Simulation summary

| Formula | Symmetry | System | Method | Remark | Result |
|---|---|---|---|---|---|
| iridium nickel oxide Ir₂NiO₆ | P4₂/mnm | (100) face, 6.6 Å slab | DFT (LDA) | - | computed band gap Eg 0.0 eV |
| intermetallic YbHg₂ (101̄1) | P6/mmm | 10.6 Å slab | GAM | doubtful: it includes the strain energy of another functional's geometry | E_surf 0.3 J m-2 |
| AlB2-type NbB₂ | - | Y_Nb, x_Y = 4.17% | r2SCAN+SOC | - | near-Fermi-level density of states (DOS, window half-width ≈ 0.4 eV) 0.313 states/eV per atom |
| AgCdHgBSe4 | I-4 | - | DFT (PBEsol) | - | atomic volume 23 Å3/atom |